NiAuSn2 (P-3m1, #164)
functional: r²SCAN
bulk modulus: 110 GPa

Fe3Rh (Fm-3m, #225)
functional: r²SCAN
bulk modulus: 205 GPa

Cr3SiB4 (Pmmm, #47)
functional: PBEsol
bulk modulus: 296 GPa

Cu3InTe4 (P-4m2, #115)
functional: r²SCAN
bulk modulus: 55 GPa

FeIr4 (I4/m, #87)
functional: r²SCAN
bulk modulus: 320 GPa

ZrGa4C4 (P-3m1, #164)
functional: r²SCAN
bulk modulus: 164 GPa

Sc4SiS2 (Cmc2_1, #36)
functional: r²SCAN
bulk modulus: 90 GPa

Y6N5 (C2/m, #12)
functional: r²SCAN
bulk modulus: 138 GPa

V3Al2C (P4132)
functional: r²SCAN
bulk modulus: 200 GPa

Ba2MgGe2O7 (P-42_1m, #113)
functional: r²SCAN
bulk modulus: 81 GPa

Be2SeS (P-4m2)
functional: r²SCAN
bulk modulus: 88 GPa

Sr2ZnSbP (Cmc2_1, #36)
functional: r²SCAN+rVV10
bulk modulus: 43 GPa